DFT results

PBEsol ΔSCF on r2SCAN+rVV10 geometries gives a C atom (in C5HF6O2; bonded to H and 2 C) of reacted hexafluoroacetylacetone (enol) (split into C5HF6O2 (on Ti) and H (on O)) on bare (101) surface of anatase TiO2 (coverage 0.86 × 10¹⁴ cm⁻²) (remark: its lab check passed, but had no case like this; other products may be lower) a C 1s core-electron binding energy (CEBE) from the adsorbate-free substrate's vacuum level on a scale anchored to one measured line of 290.27 eV. r²SCAN gives an O atom (bonded to 2 Ga and 1 Zn; 2.69 Å from the defect) at an O vacancy (charge +2; the missing O was bonded to 1 In and 2 Ga; nearest metals Ga at 1.7 Å, Ga at 2.1 Å, In at 2.8 Å, Zn at 3.0 Å and Ga at 3.4 Å) in amorphous indium gallium zinc oxide with an atomic ratio of In:Ga:Zn = 1:4:1 (remark: such values missed their lab check; a learned potential made the glass) a ¹⁷O quadrupolar coupling constant C_Q of 4.92 MHz and a quadrupolar asymmetry parameter ηQ of 0.78. transition-state theory on r2SCAN+rVV10 predicts that bis(tert-butylimido)bis(dimethylamido)molybdenum adsorbed on a full inhibitor layer of butylphosphonic acid (bound by BuPO3H2 → PC4H10O3* + ½ H2; 5.4 per nm²), less one molecule per cell, on bare W(110) (1.48 nm² cell, gas at 10 Pa) (remark: not checked against measurements; the reference layer relaxed to a lower form; with estimated vibrations) has a log10 of the equilibrium fractional coverage by the intact molecule at 250 °C, ignoring reactions of -10.1. BEEF-vdW on rescaled rev-vdW-DF2 geometries gives the Nb_Ti defect 1.8 Å beneath the Si-terminated (111) surface of C54-TiSi2 (lattice constants ordered a < b < c) (remark: the same calculation in rev-vdW-DF2 missed its lab check on pure metals; the clean surface is partly reconstructed) a substitutional formation energy E_form (Nb supplied by solid niobium, Ti removed to solid titanium) of 0.13 eV.